{"compound": "CdHgS3SeZn2", "space_group": "No. 1", "method": "GGA-PBEsol", "mean interatomic distance between mercury and its 4 nearest neighbouring atoms [Å]": 2.567}
{"compound": "Cd2Hg5S2Te6Zn", "space_group": "No. 8", "method": "r²SCAN", "mean interatomic distance between mercury and its 4 nearest neighbouring atoms [Å]": 2.797, "mean interatomic distance between zinc and its 4 nearest neighbouring atoms [Å]": 2.598}
{"compound": "Cd2HgS5Zn2", "space_group": "No. 8", "method": "HSE", "mean interatomic distance between mercury and its 4 nearest neighbouring atoms [Å]": 2.555, "mean interatomic distance between cadmium and its 4 nearest neighbouring atoms [Å]": 2.539}
{"compound": "HgMg2Sn3Te8Zn2", "space_group": "No. 5", "method": "GGA-PBEsol", "mean interatomic distance between mercury and its 4 nearest neighbouring atoms [Å]": 2.854, "mean interatomic distance between tin and its 4 nearest neighbouring atoms [Å]": 3.055}
{"compound": "CdHg3Te4", "space_group": "No. 38", "method": "GGA-PBEsol", "mean interatomic distance between mercury and its 4 nearest neighbouring atoms [Å]": 2.831}
{"compound": "CdHg2SSeTe", "space_group": "No. 44", "method": "r²SCAN", "mean interatomic distance between mercury and its 4 nearest neighbouring atoms [Å]": 2.733}
{"compound": "Cd2Mg3HgZn2S8", "space_group": "C2", "method": "r²SCAN", "mean interatomic distance between mercury and its 4 nearest neighbouring atoms [Å]": 2.565, "mean interatomic distance between magnesium and its 4 nearest neighbouring atoms [Å]": 2.447}
{"compound": "HgMgS2", "space_group": "No. 8", "method": "r²SCAN", "mean interatomic distance between mercury and its 4 nearest neighbouring atoms [Å]": 2.569}
{"compound": "CdHgSb8Sn4Zn2", "space_group": "No. 5", "method": "r²SCAN", "mean interatomic distance between mercury and its 4 nearest neighbouring atoms [Å]": 2.772, "mean interatomic distance between cadmium and its 4 nearest neighbouring atoms [Å]": 2.772}
{"compound": "CdHgMg4S4Se2", "space_group": "Pm", "method": "r²SCAN", "mean interatomic distance between mercury and its 4 nearest neighbouring atoms [Å]": 2.616, "mean interatomic distance between cadmium and its 4 nearest neighbouring atoms [Å]": 2.592}
{"compound": "CdHgTe2", "space_group": "No. 31", "method": "GGA-PBEsol", "mean interatomic distance between mercury and its 4 nearest neighbouring atoms [Å]": 2.831}